Computed values

SrIn2SnO6 [R3] (on the lattice of CaIn2SnO6) was studied in PBEsol, where its frequency of the lowest Γ-point optical mode (negative values denote imaginary frequencies) equals 120.7 1/cm, its relative permittivity ε_r (electronic contribution, averaged over directions) equals 4.486, its directionally averaged long-wavelength refractive index equals 2.118 and its n_e − n_o equals -0.048. Within rev-vdW-DF2, alpha-nitrogen [Pa-3] (at 1.5 GPa) (remark: doubtful: the result may have an error that comes from the set-up or the analysis) is found to have a frequency of the lowest Γ-point optical mode (negative values denote imaginary frequencies) of -56.12 1/cm. Within r²SCAN+D3(BJ), HfS2 (hafnium disulphide) [R-3m] (at 0.5 GPa) is found to have a frequency of the lowest Γ-point optical mode (negative values denote imaginary frequencies) of 159.5 1/cm. Within PBEsol, InGa3AlAs2Sb3 [Cm] is found to have a frequency of the lowest Γ-point optical mode (negative values denote imaginary frequencies) of 37.02 1/cm.